Simulation summary

In experiments on unstrained TiO2 (rutile, P42/mnm), the smallest direct gap is 3.2 eV. When rutile (titania) (+3% (100) biaxial strain, out-of-plane dimension fixed) is calculated with PBE, the theoretical smallest direct gap is 1.792 eV.
Experimentally, unstrained BaSnS2 (monoclinic, P21/c) has a band gap of 2.4 eV. When barium tin sulfide (BaSnS2) [P21/c, no. 14] (+2% axial strain in the [010] direction) is calculated with rev-vdW-DF2, the theoretical smallest direct gap is 1.706 eV.